Calculated properties

Formula  Case  Theory  Remark  Initial-state O 1s core-level binding energy shift relative to the O average in the defect-free film [eV]  Initial-state O 1s core-level binding energy shift relative to the same atom in the defect-free structure [eV]
a-InGaZnO (In:Ga:Zn = 5:1:6)  O atom (bonded to 1 In and 3 Zn; 3.10 Å from the defect) at an O vacancy (charge +2; the missing O was bonded to 4 Zn; nearest metals Zn at 2.5 Å, Zn at 2.6 Å, Zn at 2.6 Å, Zn at 2.9 Å and Zn at 3.0 Å)  r²SCAN  not checked against measurements; a learned potential made the glass; without the cell's charged background, about 0.2 eV higher per unit of positive charge; with the core hole its sign may differ  0.16  0.29
a-InGaZnO (In:Ga:Zn = 1:2:1)  O atom (bonded to 2 Ga and 1 Zn; to 3 Ga and 1 Zn without the defect; 3.19 Å from the defect) at an O vacancy holding two H (charge +2; as one H on metal and a hydroxyl; the missing O was bonded to 2 Ga and 1 Zn; nearest metals Ga at 1.6 Å, Zn at 2.7 Å, Ga at 2.8 Å, Ga at 2.8 Å and Ga at 3.1 Å)  r²SCAN  not checked against measurements; a learned potential made the glass; without the cell's charged background, about 0.2 eV higher per unit of positive charge; with the core hole its sign may differ  0.06  -0.52
amorphous In-Ga-Zn oxide (In:Ga:Zn = 2:3:1)  O atom (bonded to 1 In and 2 Ga; to 1 In and 3 Ga without the defect; 2.94 Å from the defect) at an O vacancy holding one H (charge +1; as H on metal; the missing O was bonded to 1 In, 1 Ga and 1 Zn; nearest metals In at 1.7 Å, Zn at 2.1 Å, Ga at 2.4 Å, In at 3.2 Å and In at 3.4 Å)  r²SCAN  not checked against measurements; a learned potential made the glass; includes a lasting rearrangement of the glass; without the cell's charged background, about 0.2 eV higher per unit of positive charge; with the core hole its sign may differ  0.13  -0.35
amorphous oxide of In and Ga in the atomic ratio 1:1  O atom (of a hydroxyl; neighbours Ga at 1.98 Å (which has 5 O), In at 2.03 Å (4 O); H at 0.990 Å; 0.99 Å from the defect) at interstitial H (charge +1; as a hydroxyl; nearest metals In at 2.4 Å, Ga at 2.4 Å, Ga at 2.5 Å, In at 2.6 Å and In at 3.8 Å)  r²SCAN  not checked against measurements; a learned potential made the glass; without the cell's charged background, about 0.2 eV higher per unit of positive charge; with the core hole its sign may differ  0.98  0.83